{"formula": "InGaAl2N4", "sg": "P3m1", "case": "under biaxial strain of +2% in the (0001) plane, other dimensions fixed", "xc": "HSEsol", "calculated bandgap energy [eV]": 2.2}
{"formula": "anatase-type ZrO2", "case": "-3% biaxial strain parallel to (110)", "xc": "DFT-PBEsol", "E_strained − E_unstrained [meV atom⁻¹]": 14.21, "average in-plane normal stress (+ tensile, − compressive) [GPa]": -5.187}
{"formula": "In2NCl", "sg": "Pmn21", "xc": "HSE06@PBE", "calculated lowest direct band-gap energy E_dir [eV]": 1.623}
{"formula": "ZrSiC2", "sg": "P3m1", "xc": "DFT-PBE", "E_f [eV atom⁻¹]": -0.1}
{"formula": "Au5Ag6Sb3", "sg": "P3m1", "xc": "DFT (r2SCAN)", "remark": "doubtful", "near-Fermi-level density of states (DOS, window half-width ≈ 0.4 eV) [states/eV per atom]": 0.315}
{"formula": "BaSrHf2O6", "sg": "Imm2", "xc": "DFT-PBEsol", "cell volume per atom [Å³/atom]": 14}
{"formula": "PbSnSeTe", "sg": "P4/mmm", "case": "P = 3 GPa", "xc": "DFT-PBEsol", "cell volume per atom [Å³/atom]": 28}
{"formula": "VSnS4", "sg": "P2/m", "xc": "PBE+D3(BJ)", "magnetic moment per atom [μB per atom]": 0.1}
{"formula": "AlBN2", "sg": "P-6m2", "xc": "rVV10", "calculated bandgap energy [eV]": 2.3}
{"formula": "W2Ir3Cu3", "sg": "P-4m2", "case": "P = 15 GPa", "xc": "DFT-PBE", "calculated bandgap energy [eV]": 0.0}
{"formula": "ScTeCl", "case": "sheet, +3% biaxial strain in its plane", "xc": "PET-MAD-S 1.6 (machine-learned potential)", "E_strained − E_unstrained [meV atom⁻¹]": 12.19, "mean in-plane 2D stress (positive = tensile) [N/m]": 1.368}
{"formula": "In7P5As2", "sg": "R3m", "xc": "DFT-PBEsol", "E_f [eV atom⁻¹]": -0.2}
{"formula": "Rb2O6IBr", "sg": "R3m", "case": "+1.5% biaxial strain parallel to (10-10)", "xc": "HSE06@PBE", "calculated bandgap energy [eV]": 4.7}
{"formula": "PbC3", "sg": "P-4m2", "xc": "rev-vdW-DF2", "lowest zone-center optical phonon frequency (negative if imaginary) [cm⁻¹]": -31.93}
{"formula": "TiSnS4", "sg": "Cm", "case": "-3% biaxial strain in the (100) plane", "xc": "r²SCAN+D3(BJ)", "cell length a [Å]": 24.51, "cell length b [Å]": 3.425, "c [Å]": 6.042, "mass density [g cm⁻³]": 3.982, "average nearest-neighbor distance ⟨dNN⟩ [Å]": 2.443, "minimum distance from S to its nearest neighbors [Å]": 2.409}
{"formula": "D03 Cr3Al", "sg": "Fm-3m", "xc": "DFT-PBE", "remark": "doubtful", "magnetic moment per atom [μB per atom]": 0.7}
{"formula": "H2Mg2SiO5", "sg": "Imm2", "case": "+2% biaxial strain in the (001) plane", "xc": "DFT-PBEsol", "remark": "doubtful", "directionally averaged hole effective mass (harmonic mean) [m_e]": 6.206}
{"formula": "zircon-type BiVO4", "case": "P = 3 GPa", "xc": "DFT-PBEsol", "volumetric change [%]": -2.340}
{"formula": "Mg4Co6O13", "sg": "Fmm2", "xc": "DFT (r2SCAN)", "largest atomic spin magnetic moment [μ_B]": 2.870}
{"formula": "Ge6TeS2Se3", "sg": "Cm", "xc": "PET-OMAD-S (machine-learned potential)", "lowest zone-center optical phonon frequency (negative if imaginary) [cm⁻¹]": 38.11}
{"formula": "HgZnSe2", "sg": "P3m1", "xc": "PET-MAD-S 1.6 (machine-learned potential)", "cell volume per atom [Å³/atom]": 26}
{"formula": "Si6C5Ge", "sg": "P3m1", "xc": "DFT (LDA)", "near-Fermi-level density of states (DOS, window half-width ≈ 0.4 eV) [states/eV per atom]": 0.143}
{"formula": "ZrTaSe2Te2", "sg": "P-6m2", "xc": "rev-vdW-DF2", "cell volume per atom [Å³/atom]": 26}
{"formula": "VSnS2Se2", "sg": "P3m1", "xc": "rev-vdW-DF2", "cell volume per atom [Å³/atom]": 22}
{"formula": "Hg4ZnTe5", "sg": "R3m", "xc": "DFT-PBEsol", "calculated bandgap energy [eV]": 0.0}
{"formula": "Zr2FeBiTe2", "sg": "P-4m2", "xc": "DFT-PBEsol", "near-Fermi-level density of states (DOS, window half-width ≈ 0.2 eV) [states/eV per atom]": 0.826, "spin polarization P close to the Fermi level [%]": -17.25, "largest atomic spin magnetic moment [μ_B]": 2.432}
{"formula": "WMoO4", "sg": "P-6m2", "xc": "PBE+D3(BJ)", "directionally averaged hole effective mass (harmonic mean) [m_e]": 0.494, "G_VRH [GPa]": 58.28, "aggregate Young's modulus Y (VRH) [GPa]": 147.8, "stiffness matrix element C11 [GPa]": 502.2, "stiffness matrix element C12 [GPa]": 172.9}
{"formula": "Mg2HfTiO6", "sg": "Fm-3m", "xc": "SevenNet-0 (machine-learned potential)", "cell volume per atom [Å³/atom]": 12}
{"formula": "ZrMoN2", "sg": "R-3m", "xc": "optB88-vdW", "near-Fermi-level density of states (DOS, window half-width ≈ 0.2 eV) [states/eV per atom]": 0.558}
{"formula": "Sr2HfTiO6", "sg": "I4/m", "xc": "DFT-PBEsol", "remark": "doubtful", "electron effective mass m* [m_e]": 0.77}
{"formula": "BaSrTi2O6", "sg": "Pm", "xc": "vdW-DF-C09", "cell volume per atom [Å³/atom]": 12}
{"formula": "Fe2PtPdNi8", "sg": "Pm", "xc": "SevenNet-l3i5 (machine-learned potential)", "G_VRH [GPa]": 69.39, "aggregate Young's modulus Y (VRH) [GPa]": 187.2, "Poisson's ratio (Voigt–Reuss–Hill average)": 0.348, "longitudinal wave velocity of the polycrystalline aggregate [km s⁻¹]": 5.350, "speed of sound (shear waves, polycrystal) [km s⁻¹]": 2.580, "Debye temperature from elastic constants [K]": 380.1}